Calculated properties

Crystal, Symmetry, System, Method, Remark, Result, expt.
cobalt monogermanide, "Pm-3m, #221", -, DFT (PBEsol), -, ρ_calc 9.080 g/cc; avg. NN distance rNN 2.500 angstrom; a-axis length 2.887 angstrom; shortest distance between cobalt and a neighbouring atom 2.500 angstrom, "CoGe (Ni3Sn4 type, C2/m): density 8.24 g/cm³ (pycnometric)"
GaSc3O6, "R3, #146", -, DFT (LDA), -, volume 10.8 Å3/atom, -
AgCoV, "Imm2, #44", -, DFT (PBEsol), doubtful, calculated VBM–CBM gap 0.00 eV, -
RuHfSr2O6, "P4/mcc, #124", -1.2% equibiaxial strain in (001), DFT (PBE), doubtful, D(E) averaged from about 0.4 eV below to about 0.4 eV above EF 0.271 states/eV per atom; spin polarisation in the vicinity of the Fermi level -52.77 %; max. atomic spin moment ms 1.395 Bohr magnetons; E_strained − E_unstrained 4.147 meV/atom, -
zinc germanium nitride, "R3m, #160", -, SevenNet-l3i5 (machine-learned potential), -, bulk modulus B 157 GPa, -
Y2TlP3, P-6m2, -, RPBE, doubtful: it includes the strain energy of another functional's geometry, heat of formation -0.70 eV/atom, -
In2YBN4, "Cm, #8", 6 GPa, AM05, doubtful, hole eff. mass (directional harmonic avg.) 0.837 m₀, -
GeSc2S4, "I-4m2, #119", -, DFT (PBEsol), -, volume 19.9 Å3/atom, -